Calculated properties

NiRhRu2 in P2/m by GGA-PBEsol => isotropic aggregate VP 6.662 km s⁻¹, aggregate shear-wave velocity VS 3.764 km s⁻¹, Debye characteristic temperature from elastic data 533.2 K
NbK2AsO6 in Fm-3m by r2SCAN meta-GGA => atomic volume 11.4 Å3/atom
Ir2Ta in P2/m by LDA (VWN) => density of states within about 0.4 eV of the Fermi energy 0.513 states/eV per atom
Ni2CuAl3 in P2/m by EAM (force field) => atomic volume 13.5 Å3/atom
GaY3N in Pm-3m by r2SCAN meta-GGA => density of states within about 0.2 eV of the Fermi energy 0.367 states/eV per atom, intraband plasma frequency ωp (isotropic average) 3.234 eV, orientation-averaged ρλ product 22.63 10⁻¹⁶ Ω m²
Pb3AuBa in I4mm, on the lattice of BaAuIn3 by HSE06 hybrid DFT => density of states within about 0.2 eV of the Fermi energy 0.439 states/eV per atom
BaTiV2O8 in P-3m1 by GGA-PBEsol => electron effective mass m* 1.03 m_e
Cu2Ni2AsP in P4mm by HSE06 hybrid DFT => density of states within about 0.2 eV of the Fermi energy 0.443 states/eV per atom
SrF2 in P-62m, on the lattice of BaF2 by HSE06+BSE => binding energy Eb of the lowest-energy direct exciton 1.448 eV, energy of the lowest optically active exciton 6.487 eV, real part of the complex refractive index at 589 nm with excitonic effects 1.572 [experiment: unstrained SrF2 (Fm-3m): refractive index 1.438 (at 538 nm)]
Zn6Au2CuNb3 in Cmmm, -1.2% uniaxial strain along [010] by vdW-DF2 => density of states within about 0.4 eV of the Fermi energy 0.462 states/eV per atom, strain-induced change in total energy 0.303 meV per atom, uniaxial stress σ (positive in tension) -0.545 GPa
GaScO3 in R-3 by PBEsol0 => calculated band-gap energy 6.92 eV
Cd5ZnS6 in P3m1 by GW (G0W0 from r2SCAN) => calculated band-gap energy 2.18 eV
Be2SnGeP4 in I-4, -1% biaxial strain in the (001) plane by r2SCAN meta-GGA => calculated minimum direct band gap 1.464 eV
ZnCuV4 in P4/mmm by GGA-PBEsol (remark: doubtful: the cell is unstable against strain in DFT) => elastic constant C11 286.2 GPa, elastic constant C12 127.5 GPa, elastic constant C13 126.1 GPa, elastic constant C33 291.5 GPa, elastic constant C44 90.25 GPa
Sr5Bi2O2 in P4/mmm by r2SCAN meta-GGA => atomic volume 29.0 Å3/atom
Pt4Co in I4/m by GGA-PBEsol => density of states within about 0.2 eV of the Fermi energy 1.343 states/eV per atom, degree of spin polarisation around EF -18.00 %, Hill shear modulus 96.34 GPa, VRH-averaged elastic modulus E 258.3 GPa, elastic constant C11 378.9 GPa, elastic constant C12 200.9 GPa
Ti3S3Se2Te in P3m1 by r2SCAN+rVV10 => atomic volume 21.5 Å3/atom
NbTa2 in I4/mmm by DFT-LDA => density of states within about 0.2 eV of the Fermi energy 1.351 states/eV per atom, avg. Fermi velocity vF 4.997 10⁵ m/s, Hill shear modulus 56.75 GPa, VRH-averaged elastic modulus E 156.2 GPa, elastic constant C11 297.8 GPa, elastic constant C12 164.1 GPa
FeGa2 in Fm-3m by HSEsol (remark: not the ground state; doubtful) => atomic volume 14.3 Å3/atom
Ca4AsPF2 in Pmm2 by r2SCAN meta-GGA => electron effective mass m* 0.33 m_e
Ba2GeSe4 in Ama2 by GGA-PBEsol => ε(0) 12.1
Ba2LuTaO6 in Fm-3m by PET-MAD-S 1.6 (machine-learned potential) (remark: doubtful: the cell's symmetry or starting geometry may have kept it from a lower structure) => softest optical mode frequency at q = 0 (negative if unstable) -49.18 cm⁻¹
CuSrGe in P63/mmc by BEEF-vdW => density of states within about 0.2 eV of the Fermi energy 0.862 states/eV per atom
HfTaCu in P4/mmm by PET-OMat-S (machine-learned potential) (remark: without LO-TO splitting) => highest-frequency Γ mode without LO–TO splitting 175 cm⁻¹